Simulation summary

| Compound | Case | Method | Remark | Result |
|---|---|---|---|---|
| Mo(N(CH3)2)4 adsorbed on Mo(321) | - | rev-vdW-DF2 | some starts fell apart, so it may be short-lived | ΔE_ZPE upon adsorption 0.02 eV; Bader net charge Q_ads -0.88 e; adsorption-induced work function shift Δφ for a surface area of 1.67 nm² per adsorbate -1.08 eV; highest harmonic wavenumber of the adsorbate 3084 cm⁻¹ |
| SiCl2 on Si-terminated NiSi2(111) | - | rev-vdW-DF2 | - | ΔE_ZPE upon adsorption 0.04 eV; Bader net charge Q_ads -0.14 e; adsorption-induced work function shift Δφ for a surface area of 1.15 nm² per adsorbate 0.40 eV; highest harmonic wavenumber of the adsorbate 498 cm⁻¹ |
| Ru(acac)2(CO)2 adsorbed on Ru/Si-terminated CsCl-type RuSi(110) | acac: acetylacetonate | rev-vdW-DF2 | - | ΔE_ZPE upon adsorption 0 eV; Bader net charge Q_ads -0.40 e; adsorption-induced work function shift Δφ for a surface area of 1.7 nm² per adsorbate -0.91 eV; highest harmonic wavenumber of the adsorbate 3110 cm⁻¹ |
| AlBr2Cl on Al-terminated Al3Ta(110) | - | rev-vdW-DF2 | - | ΔE_ZPE upon adsorption 0.01 eV; Bader net charge Q_ads -1.02 e; adsorption-induced work function shift Δφ for a surface area of 1.4 nm² per adsorbate 0.39 eV; highest harmonic wavenumber of the adsorbate 331 cm⁻¹ |
| AlFI2 adsorbed on Al/Ir-terminated IrAl(110) | - | rev-vdW-DF2 | some starts fell apart, so it may be short-lived | ΔE_ZPE upon adsorption 0.01 eV; Bader net charge Q_ads 0.43 e; adsorption-induced work function shift Δφ for a surface area of 1.02 nm² per adsorbate 0.16 eV; highest harmonic wavenumber of the adsorbate 802 cm⁻¹ |
| SiH4* on Ru(10-11) | - | rev-vdW-DF2 | some starts fell apart, so it may be short-lived | ΔE_ZPE upon adsorption -0.05 eV; Bader net charge Q_ads 0.03 e; adsorption-induced work function shift Δφ for a surface area of 0.93 nm² per adsorbate -0.05 eV; highest harmonic wavenumber of the adsorbate 2116 cm⁻¹ |
| NO adsorbed on Ni(111) | - | rev-vdW-DF2 | - | ΔE_ZPE upon adsorption 0.07 eV; Bader net charge Q_ads -0.53 e; adsorption-induced work function shift Δφ for a surface area of 0.85 nm² per adsorbate 0.22 eV; highest harmonic wavenumber of the adsorbate 1482 cm⁻¹ |
| SiF2I2 adspecies on the Si-terminated (011) surface of PtSi (cell axes b < a < c) | - | rev-vdW-DF2 | - | ΔE_ZPE upon adsorption 0.02 eV; Bader net charge Q_ads 0.00 e; adsorption-induced work function shift Δφ for a surface area of 1.58 nm² per adsorbate 0.03 eV; highest harmonic wavenumber of the adsorbate 912 cm⁻¹ |
| MoOI3 adsorbed on Si-terminated Mo3Si(110) | - | rev-vdW-DF2 | - | ΔE_ZPE upon adsorption 0.03 eV; Bader net charge Q_ads -1.73 e; adsorption-induced work function shift Δφ for a surface area of 1.35 nm² per adsorbate 0.22 eV; highest harmonic wavenumber of the adsorbate 594 cm⁻¹ |
| Si3H8 adsorbed on Si-terminated TaSi2(10-12) | - | rev-vdW-DF2 | some starts fell apart, so it may be short-lived | ΔE_ZPE upon adsorption 0 eV; Bader net charge Q_ads -0.52 e; adsorption-induced work function shift Δφ for a surface area of 1.53 nm² per adsorbate -0.12 eV; highest harmonic wavenumber of the adsorbate 2158 cm⁻¹ |
| H2 adsorbed on Mo/Si-terminated tetragonal MoSi2(110) | - | rev-vdW-DF2 | - | ΔE_ZPE upon adsorption 0.11 eV; Bader net charge Q_ads -0.10 e; adsorption-induced work function shift Δφ for a surface area of 1.25 nm² per adsorbate -0.11 eV; highest harmonic wavenumber of the adsorbate 2865 cm⁻¹ |
| HCN adsorbed on C49 TiSi2(021) with Si termination (a < c < b setting) | - | rev-vdW-DF2 | - | ΔE_ZPE upon adsorption 0.07 eV; Bader net charge Q_ads -1.95 e; adsorption-induced work function shift Δφ for a surface area of 1.36 nm² per adsorbate -0.16 eV; highest harmonic wavenumber of the adsorbate 3010 cm⁻¹ |